Calculated properties

r2SCAN+rVV10 gives the reaction [C2H3O2]* + Mo(NtBu)2(NMe2)2 → NMe2* + [C2H3O2]Mo(NtBu)2(NMe2) (Mo(NtBu)2(NMe2)2 = bis(tert-butylimido)bis(dimethylamido)molybdenum) at a full inhibitor layer of acetic acid (bound by AcOH + NH2* → C2H3O2* + NH3; 4.3 per nm²) on amorphous Si3N4 with 4.3 NH2 and 4.3 NH per nm² (1.16 nm² cell) (remark: an unconfirmed saddle; one patch of a glass that a learned potential made; other bonds change too; the slab has a lower form) a reacting Mo-O distance at the transition state of 2.17 Å, a reacting N-Si distance at the transition state of 1.85 Å, a reacting Mo-N distance at the transition state of 2.41 Å and a reacting O-Si distance at the transition state of 2.21 Å.

r2SCAN+rVV10 predicts that the reaction [C3H7O]* + Mo(CO)6 → [C3H7O]Mo(CO)5* + CO at a full inhibitor layer of isopropanol (bound by iPrOH + OH* → C3H7O* + H2O; 3.6 per nm²), less one molecule per cell, on non-crystalline Al<sub>2</sub>O<sub>3</sub> with 7.2 surface OH groups per square nanometer (1.11 nm² cell) (remark: one patch of a glass that a learned potential made; the slab has a lower form) has a reacting Mo-O distance at the transition state of 2.99 Å and a reacting Mo-C distance at the transition state of 3.17 Å.

r2SCAN+rVV10 gives the reaction [C2H3O2]* + Mo(NMe2)4 → NMe2* + [C2H3O2]Mo(NMe2)3 (Mo(NMe2)4 = tetrakis(dimethylamido)molybdenum) at a full inhibitor layer of acetic acid (bound by AcOH + OH* → C2H3O2* + H2O; 3.4 per nm²) on amorphous SiO2 with 4.1 OH per nm² (1.45 nm² cell) (remark: an unconfirmed saddle; one patch of a glass that a learned potential made; the slab has a lower form) a reacting Mo-O distance at the transition state of 3.20 Å, a reacting N-Si distance at the transition state of 1.79 Å, a reacting Mo-N distance at the transition state of 2.51 Å and a reacting O-Si distance at the transition state of 2.28 Å.